We ran DFT-r2SCAN on WRu7 in P-6m2, #187 and found that its formation energy is -0.04 eV/atom.

We ran DFT-r2SCAN on SrSb2Te8Se2 in C222_1, #20 and found that its formation energy is -0.31 eV/atom.

We ran r2SCAN+U+rVV10 on Cu2SiC2O2F6 in P-3, #147 and found that its formation energy is -1.92 eV/atom.

We ran r2SCAN+rVV10 on Ba3Sb in Cmcm, #63 (spin polarisation off) and found that its formation energy is -0.76 eV/atom.

When AgPtRhO4 in P2/m, #10 is calculated with DFT-r2SCAN, the formation energy is -0.62 eV/atom.

We ran DFT-r2SCAN on ZrPtGe in F-43m, #216 and found that its formation energy is -1.13 eV/atom.

When Zr5N4 in P-3m1, #164 is calculated with r2SCAN+D4, the formation energy is -1.80 eV/atom.

When Mg2HfZr3N6 in C2/m, #12 is calculated with DFT-r2SCAN, the formation energy is -1.72 eV/atom.

We ran DFT-HSE06 on neodymium heptatantalate in P1, #1 and found that its formation energy is -3.02 eV/atom.

When NaLa3RuO6 in R-3c, #167 is calculated with DFT-PBEsol, the formation energy is -2.67 eV/atom.

We ran DFT-r2SCAN on dihafnium nitride in Fd-3m, #227 and found that its formation energy is -1.25 eV/atom.

We ran r2SCAN+rVV10 on YB in P6/mmm, #191 and found that its formation energy is -0.41 eV/atom.

We ran r2SCAN+rVV10 on In4Se3S in P63mc and found that its formation energy is -0.66 eV/atom.

When Ga6Ge4O15 in P3 is calculated with DFT-r2SCAN, the formation energy is -1.84 eV/atom.

We ran r2SCAN+rVV10 on Cs2HgCd4SnSe8 in C2/c, #15 and found that its formation energy is -0.82 eV/atom.

When Mg3InB5 in P-3m1, #164 is calculated with DFT-r2SCAN, the formation energy is -0.14 eV/atom.

We ran DFT-r2SCAN on SrP3 in C2/m, #12 and found that its formation energy is -0.78 eV/atom.

When Ba2CaBi2 in Pnma, #62 is calculated with r2SCAN+rVV10, the formation energy is -1.15 eV/atom.

We ran DFT-HSE06 on BaSn2O5 in Pbam, #55 and found that its formation energy is -2.00 eV/atom.

We ran r2SCAN+rVV10 on Li2TiSe3 in C2/m, #12 and found that its formation energy is -1.37 eV/atom.

We ran r2SCAN+rVV10 on magnesium dihydride in P-3m1, #164 and found that its formation energy is -0.20 eV/atom. Measurements on MgH2 (rutile, P42/mnm) find a formation enthalpy of -75 kJ/mol.

We ran r2SCAN+rVV10 on ordered Hg0.25Cd0.75Se in P6_3mc, #186 and found that its formation energy is -0.60 eV/atom.

When ordered Sc0.25Ga0.75N in P6_3mc, #186 is calculated with DFT-HSE06, the formation energy is -0.82 eV/atom.

We ran DFT-r2SCAN on Sc4SbSeBr4 in P2/m, #10 and found that its formation energy is -1.66 eV/atom.